## NbOI2 in C2
r²SCAN+rVV10 results
Pugh's ratio B/G: 1.45
speed of longitudinal sound waves: 3.20 km s⁻¹
v_t: 1.92 km s⁻¹
mean sound speed: 2.12 km s⁻¹
Debye temperature θ_D: 210 K
minimum lattice contribution to the thermal conductivity: 0.43 W m⁻¹ K⁻¹

## Cu2TbNdO2Se2 in P4mm
r²SCAN shifted to the HSE06 gap results
remark: 4f levels left out
calculated optical absorption onset relative to E_g: 0.06 eV
energy at which direct absorption first reaches 10 per micrometre: 3.45 eV
direct absorption coefficient at 589 nm: 0.00 per μm
limiting efficiency of a 0.5-micrometre-thick solar cell based on the direct absorption spectrum: 12.1 %

## SnIn2Ca in P4/mmm
r2SCAN meta-GGA results
bandgap calculated with spin–orbit coupling (SOC): 0.00 eV

## AlNiScN in P4/nmm
r2SCAN meta-GGA results
bulk elastic modulus: 153 GPa

## Ga2Al in P4/mmm
r2SCAN meta-GGA results
bulk elastic modulus: 60 GPa

## TcSr2KO5 in Immm
r2SCAN meta-GGA results
minimum Tc–O interatomic distance: 1.93 Å
minimum Sr–O interatomic distance: 2.45 Å
minimum K–O interatomic distance: 2.98 Å

## C8H7Br2NO in P2_1/c
r²SCAN+rVV10 results
formation energy: -0.13 eV/atom

## Zr2AsP in R3m
r2SCAN meta-GGA results
unscreened free-carrier plasma energy ħω_p: 1.58 eV
minimum unscreened plasma energy over polarizations: 1.07 eV
first (lowest) plasmon energy: 18.69 eV
absorptance averaged over the solar spectrum in the opaque limit: 47 %
visible transmittance T_vis at a film thickness of 10 nm: 24 %
hyperbolic window width: 0.00 eV

## PtV3N in Pm-3m
r2SCAN meta-GGA results
elastic stiffness C11: 451 GPa
elastic stiffness C12: 113 GPa
elastic stiffness C44: 131 GPa

## Zr3Ga3Al in C2/m
r2SCAN meta-GGA results
elastic stiffness C46: -3.8 GPa

## Ba4AuSb2 in R-3m
r²SCAN+rVV10 results
Ba 5d contribution to N(E_F) in states per eV per Ba atom: 0.80
Au 5d contribution to N(E_F) in states per eV per Au atom: 0.016
Sb 5s contribution to N(E_F) in states per eV per Sb atom: 0.069
Sb 5p contribution to N(E_F) in states per eV per Sb atom: 0.073

## UMnRbS3 in Cmcm
r²SCAN+rVV10 results
N(E_F) with SOC: 0.23 per eV per atom

## RhCaSr2O6 in P2_1/c
r²SCAN shifted to the HSE06 gap results
n(589 nm) at 23° from the a axis: 2.82
principal refractive index at 589 nm (axis inclined 12° to c): 2.95
n (E ∥ b, λ = 589 nm): 3.09

## OsSrLi3N3 in R-3
HSE06 hybrid DFT results
maximum absolute local magnetic moment on Os (atomic-sphere integration): 0.44 μ_B

## MgPd2Zn10 in Fmmm
r2SCAN meta-GGA results
DOS at E_F: 0.27 per eV per atom

## Fe2Mg3La4 in P2/m
r2SCAN meta-GGA results
ρλ product along the least favorable axis: 34.1 ×10⁻¹⁶ Ω m²

## MgLa3O in Imm2
r²SCAN+rVV10 results
O NQCC (absolute value): 2.13 MHz
highest O NQR frequency: 0.637 MHz

## IrRuLaP2 in I-4m2
r2SCAN meta-GGA results
Im ε_inter at ħω = 3 eV: 13
Im ε_inter at ħω = 5 eV: 8.5

## KLi2AcSb2 in P-3m1
r²SCAN+rVV10 results
V_zz(K): -1.02 ×10²¹ V/m²
(V_xx − V_yy)/V_zz at the K site: 0.00
K NQCC (absolute value): 1.48 MHz
highest K NQR frequency: 0.741 MHz
V_zz(Li): 0.25 ×10²¹ V/m²
(V_xx − V_yy)/V_zz at the Li site: 0.00

## Tb3ONSe2 in C2/m
r2SCAN meta-GGA results
Bader partial charge averaged over Tb sites: 1.96 e
Bader partial charge averaged over O sites: -1.41 e
Bader partial charge averaged over N sites: -1.79 e
Bader partial charge averaged over Se sites: -1.35 e

## Au2Tm in I4/mmm
r2SCAN meta-GGA results
shear elastic modulus: 46.0 GPa
Young's modulus E: 122 GPa
Poisson coefficient: 0.33
crystallographic density D_x: 15.6 g/cm3
bulk modulus: 117 GPa
universal elastic anisotropy index: 0.85

## BaCa2Si6 in Immm
r2SCAN meta-GGA results
real dielectric function ε_1(633 nm): 3.7
imaginary part of the relative permittivity at 633 nm: 14

## OsTiSrO6 in C2
r2SCAN meta-GGA results
formation energy: -2.38 eV/atom

## Au3NiLa4 in Pmm2
r2SCAN meta-GGA results
minimum La–Ni interatomic distance: 3.00 Å
minimum Ni–Au interatomic distance: 3.00 Å
nearest-neighbour spacing d(Au–Au): 3.08 Å
minimum La–Au interatomic distance: 3.13 Å

## SrZn3C4O12 in R32
r²SCAN shifted to the HSE06 gap results
n_∞: 1.71
optical permittivity ε_opt: 2.92
optical constant n at 589 nm: 1.73
long-wavelength refractive-index anisotropy: 0.179
birefringence value (Δn) at λ = 589 nm: 0.188
Abbe number V_d: 61

## Mg2SeBr2 in R-3m
r²SCAN+rVV10 results
band gap pressure coefficient: 19.8 meV/GPa
calculated band-gap deformation potential dE_g/d ln V: -0.51 eV
calculated logarithmic volume derivative of the minimum direct bandgap: -2.52 eV
bulk modulus: 25.6 GPa

## Pt3AuBi8 in R-3
r²SCAN+rVV10 results
Pt 5d contribution to N(E_F) in states per eV per Pt atom: 0.20
Au 5d contribution to N(E_F) in states per eV per Au atom: 0.11
Bi 6s contribution to N(E_F) in states per eV per Bi atom: 0.042
Bi 6p contribution to N(E_F) in states per eV per Bi atom: 0.34

## MnGa2Cl4 in Pbam
r²SCAN+U+rVV10 results
hole effective mass along the a axis: 0.62 m₀
hole mass parallel to the c-axis: 1.2 m₀
hole eff. mass (b direction): 12 m₀

## MoSrBa2O6 in Fm-3m
HSE06 hybrid DFT results
calculated energy gap: 3.47 eV

## NbAuSe2 in P6_3/mmc
r2SCAN meta-GGA results
number of electrons in occupied 5d states per Au atom: 9.6
normalized first moment of the occupied Au 5d projected density of states about E_F: -3.93 eV
number of electrons in occupied 4d states per Nb atom: 4.3
normalized first moment of the occupied Nb 4d projected density of states about E_F: -2.87 eV
number of electrons in occupied 4p states per Se atom: 4.4
normalized first moment of the occupied Se 4p projected density of states about E_F: -4.17 eV

## AgAs2O6 in C2/c
r2SCAN meta-GGA results
formation energy: -0.96 eV/atom

## SrCa2RhO5 in Immm
r2SCAN meta-GGA results
bulk elastic modulus: 135 GPa